| Compound | Case | Theory | Remark | F 1s binding energy (referenced to the vacuum level of the adsorbate-free surface, calibrated to one measured line) [eV] |
|---|---|---|---|---|
| monoclinic HfO2(-111) hydroxylated to 2.3 bridged and 2.3 terminal OH groups/nm² | F atom (in F3S; bonded to S; F-S 1.59 Å; one of 2 alike) of reacted SF4 (split into F3S (on O) and F (on Hf)), θ = 0.76 nm⁻² | HSE06 ΔSCF on r2SCAN+rVV10 geometries | its lab check passed, but had no case like this; other products may be lower | 692.42 |